- Sc3GeTe2 (Immm): PET-OMAD-S (machine-learned potential) volume per atom 23.1 Å3/atom
- CaMgLaAg (P4mm): r²SCAN volume per atom 28.8 Å3/atom